Within DFT-r2SCAN, a single O2 molecule in an interstitial position in low-density (5.53 g/cm³) amorphous InGaZnO4 (charge -2, as a peroxide ion, with O bonded to Ga at 1.93 Å, In at 2.22 Å, and O bonded to Zn at 2.07 Å, In at 2.20 Å) (remark: a learned potential made the glass) is found to have a O-O bond length of 1.478 Å, a highest harmonic wavenumber of the defect's atoms, with the host held of 881 cm-1 and a mean Bader charge of that O of -0.71 e.